Computed values

Crystal & Case & Method & Result \\
\hline
dication [Ga(C7H6N2)(OH)(H2O)4]²⁺ in water & octahedral, singlet, ligand bound by 1 ring N, protonated at ring N; ligand, in any protonation state: benzimidazole & B3LYP-D4/C-PCM with no outer waters & bond length r(O-H) at the H bearing the most positive charge 0.973 Å; zero-point energy 616.0 kJ mol⁻¹; CN_Ga 6 \\
[Fe(C6H19N4)(OH)(H2O)2]³⁺(aq) & distorted octahedral, sextet, ligand bound by 3 amine N, protonated at amine N; ligand, in any protonation state: triethylenetetramine & B3LYP-D4/C-PCM with no outer waters & bond length r(O-H) at the H bearing the most positive charge 0.972 Å; zero-point energy 901.1 kJ mol⁻¹; CN_Fe 6 \\